Computed values

Calculations on Si-O bond breaking by HF + H3O⁺ (aqueous, SiO_xN_y cluster model Si(NHSiH3)2(OH)-OSiH3) (3 further explicit waters, etchant at 1 mol/L, its parts already together, associative path) with ωB97M-V/C-PCM//B3LYP-D4 (remark: this method missed its lab check) yield an overall free-energy barrier ΔG‡ (25 °C, largest climb from the reactants or any earlier minimum) of 41.4 kJ/mol and a log10 of the reaction rate per bond in 1/s from the Eyring equation at 25 °C with the preassociated etchant complex at 1 M of 5.5.